Task: estimate the r²SCAN+rVV10 result for ReSSe (R3m).
Answer: density of states at the Fermi level 0.676 states/eV per atom and mean Fermi velocity 3.857 10⁵ m/s

Task: estimate the vdW-DF-C09 result for ScCd3Ag4 (Im-3m) (on the lattice of Mg3ScAg4).
Answer: density of states at the Fermi level 0.495 states/eV per atom

Q: What does r²SCAN give for SnGe (P6$_3$mc) (at a pressure of 0.5 GPa)?
A: The density of states at the Fermi level is 0.008 states/eV per atom.

Task: estimate the GGA-PBE result for CuZnInSb$_2$ (Pmmm) (at a pressure of 3 GPa) (remark: doubtful).
Answer: density of states at the Fermi level 0.424 states/eV per atom

Task: estimate the r²SCAN result for PbRu$_2$SnO$_6$ (P4/mmm) (remark: doubtful).
Answer: density of states at the Fermi level 0.303 states/eV per atom and largest spin moment on one atom 1.038 μB

Task: estimate the GGA-PBE result for C15 TiCo2 (Fd-3m).
Answer: density of states at the Fermi level 1.438 states/eV per atom

Q: What does optB88-vdW give for Mn$_6$AuGaC$_2$ (P4/mmm) (+1% biaxial strain parallel to (100), zero out-of-plane strain)?
A: The density of states at the Fermi level is 0.641 states/eV per atom, the spin polarisation near the Fermi level is -56.27 % and the largest spin moment on one atom is 3.015 μB.

Q: What does r²SCAN give for PbRuO3 (Pm-3m)?
A: The density of states at the Fermi level is 0.262 states/eV per atom, the spin polarisation near the Fermi level is -54.93 %, the shear modulus (Hill average) is 84.35 GPa, the Young's modulus (Hill average) is 220.0 GPa, the elastic constant C11 is 340.8 GPa and the elastic constant C12 is 110.0 GPa.

Q: What does rVV10 give for ScGe$_2$InTe$_5$ (P3m1) (biaxially strained by +0.5% in the (0001) plane)?
A: The density of states at the Fermi level is 0.127 states/eV per atom, the energy relative to the unstrained cell is 0.310 meV/atom and the mean in-plane stress, positive in tension is 0.363 GPa.

Task: estimate the GGA-PBEsol result for ZrTiN2 (P4/mmm).
Answer: density of states at the Fermi level 0.404 states/eV per atom, mean Fermi velocity 7.537 10⁵ m/s, shear modulus (Hill average) 172.5 GPa, Young's modulus (Hill average) 428.6 GPa, elastic constant C11 497.0 GPa and elastic constant C12 203.3 GPa

Q: What does PBE+D3(BJ) give for TiWS3Se (P3m1)?
A: The density of states at the Fermi level is 0.331 states/eV per atom.

Task: estimate the GGA-PBE result for Hg2TeS (R-3m).
Answer: density of states at the Fermi level 0.549 states/eV per atom